* RhAgTe4 (P2/m, No. 10), V_Te[0] defect (4-fold site), 24-site supercell, all Δμ = 0 relative to the elemental phases: DFT-PBEsol ΔEf 1.8 eV
* Ru2Co3Al5 (P4/mmm), (110) surface, 8.2 Å film: HSEsol density of states N(E) averaged over approximately EF ± 0.2 eV 0.353 states/eV per atom
* Cu2ZnSiS3Se (Cm), (010) surface, 3.7 Å film: DFT-HSE06 valence band maximum below the vacuum level 6.3 eV
* YScPt2 (P21/m, No. 11): optB86b-vdW density of states N(E) averaged over approximately EF ± 0.4 eV 0.550 states/eV per atom
* Y5PtS4 (I4/mmm), (100) surface, 5.9 Å film: DFT-PBEsol WF 3.0 eV
* LaCu2Ga3 (P6/mmm, No. 191), Cu_i[0] defect, 36-site supercell, all Δμ = 0 relative to the elemental phases: DFT-HSE06 (remark: doubtful: it includes the strain energy of another functional's geometry) ΔEf 2.2 eV
* HfNiGe2 (P21/m): DFT-HSE06 density of states N(E) averaged over approximately EF ± 0.4 eV 0.245 states/eV per atom
* Re3CdGe2 (P6/mmm): DFT-PBEsol C33 320.8 GPa, C44 60.84 GPa, Voigt-Reuss-Hill Poisson ratio ν_VRH 0.310, speed of sound (longitudinal, polycrystalline) 4.951 km/s, polycrystalline shear wave velocity 2.598 km/s, elastic Debye temperature θD 332.1 K
* tetragonal MoGe2, Si_Ge defect, 1-in-18 replacement: DFT-HSE06 density of states N(E) averaged over approximately EF ± 0.4 eV 0.103 states/eV per atom
* Ge6SSe4Te (P3m1, No. 156), Se_Ge[0] defect (site 6 of 6), 48-atom host supercell: DFT-r2SCAN (remark: doubtful: the moment doesn't fit the electron count, so bands are partly filled on this k-mesh) total spin moment ms of the cell 1.874 μ_B, maximum site-projected spin moment 0.786 μ_B
* BaNiF6, (11-20) slab, ~11 Å thick, outermost F replaced by Cl: DFT-r2SCAN WF 6.4 eV
* RhNi4Cu4 (I4/mmm), (100) surface, 7.6 Å film: DFT-HSE06 calculated E_gap 0.0 eV
* B20 NiSi (P213), Cd substituting for Ni, 1 in 16: DFT (LDA) (remark: doubtful: the average over energy may be far from the value at the Fermi level itself, and can even change the other way) density of states N(E) averaged over approximately EF ± 0.4 eV 0.427 states/eV per atom
* Ga3AlNAs3 (Pmm2, No. 25), V_As[0] defect (site 2 of 3), 32-site supercell, all Δμ = 0 relative to the elemental phases: r²SCAN+D3(BJ) ΔEf 2.7 eV
* SbSeCl, sheet: DFT-HSE06 (remark: doubtful) valence band maximum below the vacuum level 6.3 eV
* Ni7As2Te (I4/mmm, No. 139), (100) facet, 3.8 Å thick film: DFT-PBEsol specific surface energy 1.3 J/m^2
* Ni5Ge3 (P63/mcm), Si substituting for Ge, 1 in 12: DFT-PBEsol density of states N(E) averaged over approximately EF ± 0.4 eV 0.402 states/eV per atom
* AgNi2GaF8 (Cmmm): DFT-PBEsol K0 106 GPa
* CrIr4, (110) slab, approx. thickness: 8 Å, orientation: {210} (parent cubic basis), substitution: Ni for outermost Ir: DFT (LDA) density of states N(E) averaged over approximately EF ± 0.2 eV 1.414 states/eV per atom, spin polarization near the Fermi level 0.81 %, maximum site-projected spin moment 0.114 μ_B
* HfTi2Cr2N5 (R3m, No. 160), Mo_Ti defect (site 1 of 2), 1-in-8 replacement: DFT-r2SCAN (remark: doubtful: it includes the strain energy of another functional's geometry) substitution energy E_sub 3.0 eV
* KTl2Br3 (Immm), (010) surface, 13.1 Å film: DFT-PBEsol calculated minimum direct band gap 2.909 eV
* Ga8P5Sb3 (R3, No. 146), P_i[0] defect, 32-site supercell, all Δμ = 0 relative to the elemental phases: r²SCAN+SOC (remark: doubtful: it includes the strain energy of another functional's geometry) ΔEf 2.3 eV
* VCo3 (Pm-3m), (311) surface, 6.3 Å film: DFT-PBEsol (remark: doubtful) mean distance to the closest neighbouring atom 2.344 angstrom, slab thickness between the outermost nuclei 5.051 angstrom, shortest interatomic distance d_min 2.274 angstrom
* Ta2NbCo9 (R-3m, No. 166): DFT-r2SCAN C33 507.0 GPa, C44 125.0 GPa, Voigt-Reuss-Hill Poisson ratio ν_VRH 0.277, speed of sound (longitudinal, polycrystalline) 6.250 km/s, polycrystalline shear wave velocity 3.470 km/s, elastic Debye temperature θD 507.5 K
* LaRu2Si2N (I4/mmm, No. 139), (100) facet, 6.1 Å thick film: DFT-r2SCAN density of states N(E) averaged over approximately EF ± 0.2 eV 0.428 states/eV per atom
* PdAu4Ag4 (I4/mmm): DFT-HSE06 density of states N(E) averaged over approximately EF ± 0.4 eV 0.188 states/eV per atom
* In3Te2, (11-20) slab, slab thickness of about 9 Å: DFT (LDA) WF 4.4 eV
* RuSn3Pb5 (Amm2, No. 38): HISS calculated E_gap 0.0 eV
* In5Ga2As7 (Cm, No. 8), Zn_In defect (site 4 of 5), 1-in-15 replacement: DFT-HSE06 (remark: doubtful: it includes the strain energy of another functional's geometry) substitution energy E_sub 0.8 eV
* RuCo2PtAl4 (R-3m), neutral Al-on-Pt antisite, 32-atom cell, from the pure elements: DFT-PBEsol ΔEf 2.3 eV
* Ag2InSe2S (Cc, No. 9), (010) facet, 18.7 Å thick film: SCAN+rVV10 WF 6.0 eV
* WTlOBr4 (P-1, No. 2), N_O defect, 1-in-4 replacement: rVV10 density of states N(E) averaged over approximately EF ± 0.4 eV 0.540 states/eV per atom